{"formula": "amorphous gallium zinc oxide with an atomic Ga:Zn ratio of 1:2", "case": "Zn atom (bonded to 4 O; 2.99 Å from the defect) at interstitial H (charge +1; as a hydroxyl; nearest metals Zn at 2.3 Å, Ga at 2.4 Å, Ga at 2.8 Å, Zn at 3.0 Å and Zn at 3.1 Å)", "xc": "LAK on r2SCAN geometries", "remark": "such values missed their lab check; a learned potential made the glass; includes a lasting rearrangement of the glass; the sign means little, as η is near 1", "nuclear quadrupole coupling constant C_Q of ⁶⁷Zn [MHz]": -28.1}
{"formula": "hydroxylated m-ZrO2(-111) surface (4.5 bridging OH/nm²)", "case": "reaction C3H9Si* + H2O → C3H10OSi + H* at a full inhibitor layer of (dimethylamino)trimethylsilane (bound by SiMe3(NMe2) + H* → SiC3H9* + C2H7N; 3.0 per nm²), supercell area of 1.33 nm²", "xc": "r2SCAN+rVV10", "net Bader charge of the reacting Si atom at the TS [e]": 3.00, "net Bader charge of the reacting H atom at the TS [e]": 0.59}
{"formula": "isolated slab with 6 metal-atom layers built from bulk P21/c HfO2 in the (-111) orientation", "case": "bare, doped with 1 Zr for Hf per 44 Å² cell, dopants in the second cation layer", "xc": "one-shot HSE06 on r2SCAN+rVV10 orbitals and geometries", "remark": "the same calculation in r2SCAN+rVV10 missed its lab check", "segregation energy from the film's middle (negative if favorable) [eV per Zr]": 0.001}
{"formula": "substrate-free TiO2 film (tetragonal rutile, P42/mnm) with (101) orientation and 7 layers of cations", "case": "unpassivated", "xc": "one-shot HSE06 on r2SCAN+rVV10 orbitals and geometries", "remark": "not checked against measurements", "surface energy per unit area (mean of both faces) [J m-2]": 1.13}
{"formula": "the 180° domain wall on (010) in polar orthorhombic (Pca21) Zr0.750Ce0.250O2", "case": "with the tetragonal pattern reversed and the polar layers in register, which is locally Pbca, one random arrangement of 168 sites", "xc": "HSE06 on r2SCAN+rVV10 geometries", "remark": "not checked against measurements", "domain wall energy [mJ/m²]": 29, "mean barrier for the wall to move one step, held flat (with oxygen crossing the cation plane) [mJ/m²]": 339}
{"formula": "the aqueous oxidation of the Si-Ge bond of SiH2(OH)-Ge(GeH3)3 (a cluster model of SiGe) by peracetic acid", "case": "3 further explicit waters, etchant at 1 mol/L, multistep oxidation", "xc": "LC-ωPBE-D3(BJ)/SMD//B3LYP-D4", "remark": "this method missed its lab check; ωB97M-V's barriers for Ge and SiGe are far above those from measured etch rates", "ΔG‡(25 °C, largest rise from reactants or any earlier minimum) [kJ mol⁻¹]": 93.3, "log₁₀(k_TST/s⁻¹) per bond (25 °C, [etchant] = 1 M)": -3.5}
{"formula": "Sn3GaHf5", "sg": "P63/mcm", "case": "r2SCAN-relaxed structure", "xc": "r2SCAN + SOC + Boltzmann transport with a constant mean free path", "remark": "not checked against measurements", "orbital magnetoresistance with the field perpendicular to the current (three-axis average, field × mean free path = 100 T nm) [%]": 3.8, "orbital magnetoresistance with the field perpendicular to the current (three-axis average, field × mean free path = 1000 T nm) [%]": 74, "longitudinal orbital magnetoresistance Δρ/ρ at Bℓ = 100 T nm, averaged over three axes [%]": 1.3, "longitudinal orbital magnetoresistance Δρ/ρ at Bℓ = 1000 T nm, averaged over three axes [%]": 18}
{"formula": "SiO2 on Si(001) (model 2)", "case": "Si atom (bonded to 2 O at 1.58 to 1.59 Å, 1 H at 1.67 Å and 1 Si at 2.34 Å; bonded to the added H; 1.1 Å into the Si from the interface) at a regular Si-Si bond with added H (charge +1; 1.9 Å into the Si from the interface) in a stack", "xc": "HSE06 ΔSCF", "remark": "atoms' shifts narrowly missed their lab check; one small model of the interface; the frozen core made Si's shifts 12% too large in test molecules", "Si 2p XPS chemical shift from the mean binding energy inside the defect-free silicon [eV]": 2.96}